hexagonal Pd2Si (palladium silicide) (P-62m, no. 189), Fe2P-type crystal, [10-10] tensile test, cell otherwise free to relax / DFT-r2SCAN (remark: past the first instability in r2SCAN) / bond distance r_Pd–Si (bond with the largest elongation, ε_tensile = 20%): 2.879 angstrom / bond distance r_Pd–Si (bond with the largest elongation, ε_tensile = 22.5%): 2.997 angstrom / bond distance r_Pd–Si (bond with the largest elongation, ε_tensile = 25%): 3.117 angstrom / bond distance r_Pd–Si (bond with the largest elongation, ε_tensile = 27.5%): 3.231 angstrom / bond distance r_Pd–Si (bond with the largest elongation, ε_tensile = 30%): 3.340 angstrom / bond distance r_Pd–Si (bond with the largest elongation, ε_tensile = 32.5%): 3.448 angstrom